Computed values

BeHgZn2Se4 (beryllium mercury zinc selenide) (R3m), +2% strain applied along the [0001] axis by r2SCAN => average electron effective mass 0.10 mₑ
Ca-Pd-Au-Ga compound Ca2PdAu3Ga2 (P3m1) by vdW-DF3-opt2 => density of electronic states g(E) within roughly 0.2 eV on either side of the Fermi level 0.473 states/eV per atom